compound; space group; functional; remark; transverse optical phonon frequency at the Γ point [cm-1]; experimental value
alpha-KLuW2O8; -; r2SCAN+D3; the highest polar mode's; 931; -
B1 CaS; -; HSEsol; -; 235; zone-centre TO phonon 229 cm⁻¹
trigonal Rb2ZrF6; P-3m1, No. 164; HSE06; the highest polar mode's; 494; -
sellaite (MgF2); -; B3LYP; the highest polar mode's; 436; -
cubic GaP; -; r2SCAN+rVV10; -; 363; zone-centre TO phonon 366.3 cm⁻¹
rock-salt LaS; Fm-3m, No. 225; PBEsol, harmonic, on the crystal relaxed again in that; -; 268; -
monoclinic ZnWO4; -; GGA-PBE; the highest polar mode's; 823; -
rock-salt NaF; Fm-3m; PET-OMat, harmonic, on a structure that the potential relaxed and DFT didn't; -; 228; zone-centre TO phonon 245 cm⁻¹ (rock-salt, far-IR reflectance)
brucite (Mg(OH)2); -; revPBE+D3; the highest polar mode's; 3745; -
scheelite-type CaWO4; -; revPBE; the highest polar mode's; 762; -
CsCl-type CsI; -; rev-vdW-DF2; -; 62.9; zone-centre TO phonon 63.7 cm⁻¹ (CsCl structure, 298 K, inelastic neutron scattering)
rock-salt MgS; -; PBE+D3; -; 253; zone-centre TO phonon 237 cm⁻¹ (NaCl type)
ZnTe; F-43m; MS2; -; 177; zone-centre TO phonon 177 cm⁻¹ (300 K)
ilmenite CoTiO3; -; revPBE; the highest polar mode's; 623; -
3C-SiC; -; revPBE+D3; -; 807; zone-centre TO phonon 793 cm⁻¹ (3C (zincblende), inelastic X-ray scattering)
1T-PtS2; P-3m1; PBE0; "it relaxed far from the starting structure; the highest polar mode's"; 348; -
wolframite-type MgWO4; P2/c, No. 13; r²SCAN; the highest polar mode's; 882; -
rock-salt LiCl; Fm-3m; rev-vdW-DF2; -; 197; zone-centre TO phonon 191 cm⁻¹ (table mostly at 300 K)
γ-CuI; F-43m; AM05; -; 137; zone-centre TO phonon 124 cm⁻¹ (zincblende)
cubic ZnS; -; PET-OMat, harmonic, on a structure that the potential relaxed and DFT didn't; -; 260; zone-centre TO phonon 273 cm⁻¹ (zincblende, 300 K)
α-Na3SbS4; -; r2SCAN+rVV10; the highest polar mode's; 393; -
CsCl-type CsBr; Pm-3m, No. 221; MS2; -; 65.7; zone-centre TO phonon 73 cm⁻¹ (CsCl type, infrared reflectivity oscillator fit)
antimonselite (Sb2Se3); -; PBE+D3; the highest polar mode's; 214; -
cubic HgTe; F-43m, No. 216; PET-MAD, harmonic, on a structure that the potential relaxed and DFT didn't; -; 97.9; zone-centre TO phonon 118 cm⁻¹ (300 K)